Computed values

compound, system, method, remark, defect formation energy E^f[X^q] for q = +1 [eV], defect formation energy E^f[X^q] for q = -1 [eV]
chlorine substituting for oxygen in amorphous InGaZnO₄ with a low density of 5.53 g/cm³, "O site, bond lengths before defect formation: 1.86 Å to Ga, 1.96 Å to Zn, 2.11 Å to In, εF at CBM, vs. ½Cl₂ and ½O₂", DD-PBE0, a learned potential made the glass; not checked against measurements; one site in one model, 1.76, 1.43